LC-ωPBE-D3(BJ)/SMD//B3LYP-D4 gives the wet chemical oxidation of the In-Sb bond in InSb (cluster model InCl2(H2O)-SbH2) by aqueous Br2 (3 further explicit waters, etchant at 1 mol/L, multistep oxidation) (remark: this method missed its lab check; no saddle was found, so a constrained structure stands in for it; in ωB97M-V/SMD it lies below a neighboring minimum, so is no barrier from that side; includes the metal's uptake of water; the metal may hold too few waters) a ΔG(TS1) relative to the separated reactants, Sb-Br bond forming and Br-Br bond breaking, 25 °C of 9.7 kJ/mol.
DLPNO-CCSD(T)/CBS//B3LYP-D4 plus ωB97M-V/SMD solvation predicts that the aqueous cleavage of the Si-Sb bond of SiF3-SbH2 (a cluster model of antimony-doped silicon) by F⁻ (3 further explicit waters, etchant at 1 mol/L, associative path) (remark: this method missed its lab check; no saddle was found, so a constrained structure stands in for it) has a Gibbs energy of activation Δ‡G for TS1 measured from the isolated reactants (formation of the Si-F bond, 25 °C) of 36.7 kJ/mol.
LC-ωPBE-D3(BJ)/SMD//B3LYP-D4 gives the aqueous cleavage of the Si-C bond of SiF3-CH=CH2 (a cluster model of a low-k film, as made or after a plasma) by HF (3 further explicit waters, etchant at 1 mol/L, associative path) (remark: this method missed its lab check; in ωB97M-V/SMD it lies below a neighboring minimum, so is no barrier from that side) a G_rel of the Si–F bond-forming, H-transfer transition state TS1 (25 °C, zero at separated reactants) of 34.5 kJ/mol.
LC-ωPBE-D3(BJ)/SMD//B3LYP-D4 predicts that the aqueous cleavage of the Si-O bond of Si(OH)3-OSn(OH)3 (a cluster model of a silicate of Sn) by water (3 further explicit waters, in pure water, associative path) (remark: this method missed its lab check; in ωB97M-V/SMD it lies below a neighboring minimum, so is no barrier from that side; includes the metal's uptake of water; the metal may hold too few waters; forms with a further bridge, which can be much lower, were left out) has a Gibbs energy of activation Δ‡G for TS1 measured from the isolated reactants (formation of the Si-O bond, 25 °C) of 24.3 kJ/mol.
ωB97M-V/SMD//B3LYP-D4 predicts that the wet chemical oxidation of the In-As bond in InAs (cluster model In(OH)2(H2O)-AsH2) by aqueous H2O2 (no further explicit waters, etchant at 1 mol/L, multistep oxidation) (remark: this method missed its lab check; probably too high, as this functional overestimates saddles with a long O-O bond; includes the metal's uptake of water; the metal may hold too few waters) has a Gibbs energy of the first transition state relative to the separated reactants (As-O forms, O-O breaks and H transfer, 25 °C) of 127.8 kJ/mol.
LC-ωPBE-D3(BJ)/SMD//B3LYP-D4 predicts that the wet-chemical oxidation by H2SO5 of the Si-C bond of SiF3-CH2SiH3, a molecular cluster representing SiC or SiCO, in water (3 further explicit waters, etchant at 1 mol/L, its parts already together, multistep oxidation) (remark: this method missed its lab check; in ωB97M-V/SMD it lies below a neighboring minimum, so is no barrier from that side) has a G_rel of the Si–O bond-forming, H-transfer transition state TS1 (25 °C, zero at separated reactants) of 58.1 kJ/mol.
r2SCAN-D4/SMD//B3LYP-D4 gives aq. ClO⁻ oxidation of Si(SiH3)2F-SiH3 (Si-Si bond, Si cluster model) (3 further explicit waters, etchant at 1 mol/L, multistep oxidation) (remark: this method missed its lab check; no saddle was found, so a constrained structure stands in for it) a Gibbs energy of activation Δ‡G for TS1 measured from the isolated reactants (formation of the Si-O bond, 25 °C) of 35.5 kJ/mol.
ωB97M-V/SMD//B3LYP-D4 gives Hf-O bond cleavage in the Hf(OH)3-OTi(OH)3 cluster model of doped or mixed HfO2 by HCl in aqueous solution (3 further explicit waters, etchant at 1 mol/L, its parts already together, a path on which the metal first binds the new group) (remark: this method missed its lab check; includes the metal's uptake of water; the metal may hold too few waters; forms with a further bridge, which can be much lower, were left out) a Gibbs energy of activation Δ‡G for TS1 measured from the isolated reactants (formation of the Hf-Cl bond, 25 °C) of -42.6 kJ/mol, a G(first intermediate) − G(separated reactants) at 25 °C (intermediate with the bond intact and a new non-water group on the metal) of -78.7 kJ/mol, a relative Gibbs energy of TS2 (2 H transfers, 25 °C, separated reactants = 0) of -26.9 kJ/mol, a Gibbs free energy change at 25 °C from the separated reactants to the second intermediate, with the bond intact and a new non-water ligand on the metal center of -41.3 kJ/mol and a Gibbs free energy change from the isolated reactants to transition state 3 (hafnium–oxygen bond scission) at 25 °C of -26.9 kJ/mol.
LC-ωPBE-D3(BJ)/SMD//B3LYP-D4 predicts that the aqueous cleavage of the Si-O bond of Si(C(CH3)3)(OH)2-OSiH3 (a cluster model of a low-k film or a silane's monolayer) by water (3 further explicit waters, in pure water, associative path) (remark: this method missed its lab check; in ωB97M-V/SMD it lies below a neighboring minimum, so is no barrier from that side) has a ΔG‡(TS1) relative to separated reactants (Si–O formation + 2 H transfers, 25 °C) of 115.1 kJ/mol and a ΔG_TS2 (Si-O breaking + H transfer, T = 25 °C, relative to the free reactants) of 113.7 kJ/mol.
LC-ωPBE-D3(BJ)/SMD//B3LYP-D4 predicts that the aqueous cleavage of the Al-N bond of Al(OH)2(H2O)-NHAl(OH)2(H2O) (a cluster model of AlN) by HF with H3O⁺ (3 further explicit waters, etchant at 1 mol/L, its parts already together, a path on which the metal first binds the new group) (remark: this method missed its lab check; includes the metal's uptake of water; the metal may hold too few waters; forms with a further bridge, which can be much lower, were left out) has a Gibbs energy of activation Δ‡G for TS1 measured from the isolated reactants (formation of the Al-F bond, 25 °C) of -44.0 kJ/mol and a G(product complex) − G(separated reactants) at 25 °C of -140.5 kJ/mol.
PBE0-D3(BJ)/SMD//B3LYP-D4 gives the aqueous oxidation of the Si-Si bond of SiHF2-SiH3 (a cluster model of silicon) by H2O2 with F⁻ (3 further explicit waters, etchant at 1 mol/L, its parts already together, multistep oxidation) (remark: this method missed its lab check; no saddle was found, so a constrained structure stands in for it) a Gibbs energy of activation Δ‡G for TS1 measured from the isolated reactants (formation of the Si-O bond, 25 °C) of 17.1 kJ/mol.
ωB97M-V/C-PCM//B3LYP-D4 gives the aqueous SiF3-OSiH3 + OH⁻ reaction (Si–O cleavage, SiO2 cluster model) (4 further explicit waters, etchant at 1 mol/L, associative path) (remark: this method missed its lab check; no saddle was found, so a constrained structure stands in for it; in ωB97M-V/SMD it lies below a neighboring minimum, so is no barrier from that side) a G_rel of the Si–O bond-forming, H-transfer transition state TS1 (25 °C, zero at separated reactants) of 33.6 kJ/mol.
DLPNO-CCSD(T)/CBS//B3LYP-D4 plus ωB97M-V/SMD solvation gives the aqueous-phase reaction of HF2⁻ with Si(SiH3)F2-SiH3 (Si cluster model) that breaks the Si-Si bond (no further explicit waters, etchant at 1 mol/L, associative path) (remark: this method missed its lab check; no saddle was found, so a constrained structure stands in for it; in ωB97M-V/SMD it lies below a neighboring minimum, so is no barrier from that side; with so few waters the separated reactants lie too high, so the etchant seems too reactive) a Gibbs energy of activation Δ‡G for TS1 measured from the isolated reactants (formation of the Si-F bond, 25 °C) of 22.0 kJ/mol.
LC-ωPBE-D3(BJ)/SMD//B3LYP-D4 gives ClO⁻-mediated Si–H bond oxidation of the Si model cluster Si(SiH3)F2–H in water (3 further explicit waters, etchant at 1 mol/L, multistep oxidation) (remark: this method missed its lab check; no saddle was found, so a constrained structure stands in for it) a Gibbs energy of activation Δ‡G for TS1 measured from the isolated reactants (formation of the Si-O bond, 25 °C) of 39.0 kJ/mol.
ωB97M-V/C-PCM//B3LYP-D4 gives the aqueous cleavage of the Si-O bond of Si(CH2CH2CF3)(CH3)2-OSiH3 (a cluster model of a silylated oxide or low-k film) by HF (3 further explicit waters, etchant at 1 mol/L, associative path) (remark: this method missed its lab check; in ωB97M-V/SMD it lies below a neighboring minimum, so is no barrier from that side) a ΔG‡(TS1) relative to separated reactants (Si–F formation + 2 H transfers, 25 °C) of 118.1 kJ/mol and a G(TS2) − ΣG(isolated reactants) for Si–O bond breaking with 2 H transfers at 25 °C of 116.8 kJ/mol.
r2SCAN-D4/SMD//B3LYP-D4 gives the aqueous oxidation of the Si-Si bond of SiH(OSiH3)2-SiH3 (a cluster model of silicon's native oxide) by H2O2 with NH3 (3 further explicit waters, etchant at 1 mol/L, its parts already together, multistep oxidation) (remark: this method missed its lab check; no saddle was found, so a constrained structure stands in for it) a Gibbs energy of activation Δ‡G for TS1 measured from the isolated reactants (formation of the Si-O bond, 25 °C) of 50.2 kJ/mol.
PBE0-D3(BJ)/SMD//B3LYP-D4 gives the breaking of the silicon–silicon bond in SiF3-SiH3 (a molecular model of silicon) by the F⁻ anion with the NH4⁺ cation in water (3 further explicit waters, etchant at 1 mol/L, its parts already together, associative path) (remark: this method missed its lab check; no saddle was found, so a constrained structure stands in for it) a Gibbs energy of activation Δ‡G for TS1 measured from the isolated reactants (formation of the Si-F bond, 25 °C) of 31.3 kJ/mol.
PBE0-D3(BJ)/SMD//B3LYP-D4 predicts that Zr–O scission in ZrO2 by NH2OH(aq) (attacking atom: O, cluster model: Zr(OH)3-OZr(OH)3) (3 further explicit waters, etchant at 1 mol/L, a path on which the metal first binds the new group) (remark: this method missed its lab check; in ωB97M-V/SMD it lies below a neighboring minimum, so is no barrier from that side; includes the metal's uptake of water; the metal may hold too few waters; forms with a further bridge, which can be much lower, were left out) has a G_rel of the Zr–O bond-forming, H-transfer transition state TS1 (25 °C, zero at separated reactants) of -30.7 kJ/mol.
ωB97M-V/C-PCM//B3LYP-D4 predicts that the Si–Si cleavage step in silicon wet etching by aqueous HF2⁻ with NH4⁺ (cluster model SiH2(OH)-SiH3) (3 further explicit waters, etchant at 1 mol/L, its parts already together, associative path) (remark: this method missed its lab check; no saddle was found, so a constrained structure stands in for it) has a ΔG‡(TS1) relative to separated reactants (Si–F formation + 2 H transfers, 25 °C) of 79.5 kJ/mol.
LC-ωPBE-D3(BJ)/SMD//B3LYP-D4 gives H2O2-mediated cleavage of the Hf–N bond in aqueous solution (O–O bond preserved, oxidised hafnium nitride surface modelled as a Hf(OH)3-NHHf(OH)3 cluster) (3 further explicit waters, etchant at 1 mol/L, a path on which the metal first binds the new group) (remark: this method missed its lab check; includes the metal's uptake of water; the metal may hold too few waters; forms with a further bridge, which can be much lower, were left out) a Gibbs energy of activation Δ‡G for TS1 measured from the isolated reactants (formation of the Hf-O bond, 25 °C) of -143.1 kJ/mol, a Gibbs free energy change at 25 °C from the separated reactants to the second intermediate, with the bond intact and a new non-water ligand on the metal center of -188.3 kJ/mol, an IM3 free energy (ΔG) measured from the separate reactants at 25 °C with a new group other than water attached to the metal before bond cleavage of -187.7 kJ/mol and a relative Gibbs energy of TS4 (Hf-N bond breaking, 25 °C, separated reactants set to zero) of -117.0 kJ/mol.
ωB97M-V/SMD//B3LYP-D4 gives the aqueous cleavage of the Si-O bond of Si(OH)3-OAs(OH)2 (a cluster model of arsenic-doped oxide) by H3PO4 with H3O⁺ (3 further explicit waters, etchant at 1 mol/L, its parts already together, associative path) (remark: this method missed its lab check) a G_rel of the Si–O bond-forming, H-transfer transition state TS1 (25 °C, zero at separated reactants) of 45.9 kJ/mol, a ΔG(separated reactants → intermediate adduct) at 25 °C of 31.8 kJ/mol, a G(TS2) − ΣG(isolated reactants) for Si–O bond breaking with 2 H transfers at 25 °C of 58.3 kJ/mol and a G(product complex) − G(separated reactants) at 25 °C of 13.3 kJ/mol.
ωB97M-V/C-PCM//B3LYP-D4 gives the aqueous SiH(GeH3)2-GeH3 + NH2O⁻ reaction (Si–Ge cleavage, SiGe cluster model) (3 further explicit waters, etchant at 1 mol/L, associative path) (remark: this method missed its lab check; no saddle was found, so a constrained structure stands in for it) a Gibbs energy of activation Δ‡G for TS1 measured from the isolated reactants (formation of the Si-O bond, 25 °C) of 33.2 kJ/mol and a Gibbs energy of the Si–Ge cleavage transition state (TS2) at 25 °C measured from the reactants at infinite separation of 23.8 kJ/mol.
LC-ωPBE-D3(BJ)/SMD//B3LYP-D4 gives the aqueous cleavage of the Si-O bond of Si(OH)3-OH by water (helped by NH4⁺) (3 further explicit waters, etchant at 1 mol/L, associative path) (remark: this method missed its lab check; in ωB97M-V/SMD it lies below a neighboring minimum, so is no barrier from that side) a G_rel of the Si–O bond-forming, H-transfer transition state TS1 (25 °C, zero at separated reactants) of 87.6 kJ/mol and a ΔG_TS2 (Si-O breaking + H transfer, T = 25 °C, relative to the free reactants) of 83.1 kJ/mol.
LC-ωPBE-D3(BJ)/SMD//B3LYP-D4 gives Si-Br cleavage in Si(SiH3)3-Br by F⁻ (halogen-etched Si cluster model, aqueous) (6 further explicit waters, etchant at 1 mol/L, associative path) (remark: this method missed its lab check; no saddle was found, so a constrained structure stands in for it) a Gibbs energy of activation Δ‡G for TS1 measured from the isolated reactants (formation of the Si-F bond, 25 °C) of 23.7 kJ/mol and a Gibbs energy of the Si–Br cleavage transition state (TS2) at 25 °C measured from the reactants at infinite separation of -24.6 kJ/mol.